DFT (r2SCAN) gives CaZnGa2 (space group Cmcm) a reflectance at 450 nm of 63 %, a reflectance at 550 nm of 60 %, a reflectance at 633 nm of 62 % and a reflectance at 650 nm of 63 %.